Calculated properties

a free-standing (100) film of 6 cation layers cut from polar orthorhombic (Pca21) Hf0.5Zr0.5O2, polar axis c, Hf and Zr in alternate planes, with 2 H2O taken up on each face per 26 Å² cell
functional: HSE06 on r2SCAN+rVV10 geometries
remark: the same calculation in r2SCAN+rVV10 missed its lab check
surface energy (mean of both faces, relative to the crystal and free H2O at 0 K): 0.02 J/m²
energy change from the bare film (per H2O taken up, negative if favorable): -1.134 eV